Calculations on the etch step (*CH2)Si(CH3)3 + HF(g) + H2O(g) → *CH3 + H2O(g) + SiF(CH3)3(g) (HF breaking the last Si-C back bond, with H2O as the proton's relay) on α-cristobalite SiO2(101) with 4.9 single silanols per nm² (1.63 nm² cell) with HSE06-D3(BJ)//r2SCAN+rVV10 with a ωB97M-V cluster correction (remark: not checked against measurements) yield a co-adsorption energy of both molecules before reaction (negative if bound) of -1.31 eV, a reaction energy (from the separated reactants to the separated products) of -1.25 eV, a reaction energy (from the separated reactants to the adsorbed products, before desorption) of -2.04 eV and a desorption energy of both gaseous products of 0.79 eV.